DFT results

Calculations on AgZn6AlTe2S6 (space group Pmn2_1, no. 31) with HSE06 yield a computed band gap with spin-orbit coupling of 2.76 eV.